Computed values

Calculations on Mg₂SnSiN₄ in I4̄2m with DFT-PBEsol yield a static dielectric constant of 9.5.
With DFT-PBEsol, we obtain for CsO4Cl in P42/nmc a static dielectric constant of 5.0.
Calculations on SbTlF₆ in R3̄ with DFT-PBEsol yield a static dielectric constant of 5.9.
Calculations on ZrGeO4 in Cmmm with DFT-PBEsol yield a static dielectric constant of 24.4.